rev-vdW-DF2 gives the (100) facet of rutile vanadium dioxide (11.5 Å film) (remark: doubtful: it includes the strain energy of another functional's geometry) a surface energy γ of 0.85 J/m^2.
MACE-MPA-0 (machine-learned potential) gives the (11-20) facet of Al3P2As in P3m1, no. 156 (9.8 Å film) a surface energy γ of 0.77 J/m^2.
PBEsol gives the (001) facet of FeB-type titanium monosilicide in Pnma, no. 62 (10.0 Å film) (remark: doubtful: it includes the strain energy of another functional's geometry) a surface energy γ of 2.68 J/m^2.
PBE gives the (11-20) facet of PbFCl in P6_3/mmc, no. 194 (8.5 Å film) a surface energy γ of 0.16 J/m^2.
MACE-MPA-0 (machine-learned potential) gives the (001) facet of PtCoGeSi in P2_1, no. 4 (11.0 Å film) a surface energy γ of 0.97 J/m^2.
PBE gives the (100) facet of NiFeB2 in Pmn2_1, no. 31 (9.2 Å film) (remark: doubtful) a surface energy γ of 2.98 J/m^2.
PET-MAD-S 1.6 (machine-learned potential) predicts that the (010) surface of Pt2GeSi in P21/m (3.7 Å film) has a surface energy γ of 0.98 J/m^2.
SCAN predicts that the (11-20) facet of strontium cerate (SrCeO3) in P3m1, no. 156 (7.7 Å film) (remark: doubtful: it includes the strain energy of another functional's geometry) has a surface energy γ of 0.93 J/m^2.
PBEsol gives the (010) facet of ordered W0.6Mo0.4 in Fmmm, no. 69 (4.5 Å film) a surface energy γ of 3.24 J/m^2.
r²SCAN gives the (11-20) facet of AgSrAs in P6_3/mmc, no. 194 (8.9 Å film) a surface energy γ of 0.88 J/m^2.
PBE gives the (010) facet of ordered Hf0.5Zr0.5O2 in Pc, no. 7 (5.2 Å film) (remark: doubtful: it includes the strain energy of another functional's geometry) a surface energy γ of 1.06 J/m^2.
r²SCAN gives the (010) facet of NbHf2TiC4 in C2/m, no. 12 (4.8 Å film) (remark: doubtful: it includes the strain energy of another functional's geometry) a surface energy γ of 3.81 J/m^2.
PBE gives the (010) facet of ordered Mg1.5Zn0.5In in P-62m, no. 189 (19.9 Å film) a surface energy γ of 0.56 J/m^2.
r²SCAN predicts that the (100) facet of La2Si3N4O3 in P-42_1m, no. 113 (11.7 Å film) (remark: doubtful: it includes the strain energy of another functional's geometry) has a surface energy γ of 2.38 J/m^2.
WC predicts that the (11-20) facet of InAg in P-6m2, no. 187 (4.9 Å film) (remark: doubtful: it includes the strain energy of another functional's geometry) has a surface energy γ of 0.84 J/m^2.
PET-OMAD-S (machine-learned potential) predicts that the (10-11) facet of lithium orthotellurate (Li6TeO6) in R-3, no. 148 (5.0 Å film) has a surface energy γ of 0.56 J/m^2.